Simulation summary

Task: estimate the r²SCAN result for Se_C in 3C-carborundum (q = +2).
Answer: distance between Se and its 4 nearest Si neighbours 2.24 angstrom and spring constant along the Se–Si axis for each of the 4 nearest Si atoms 10.7 eV/Å²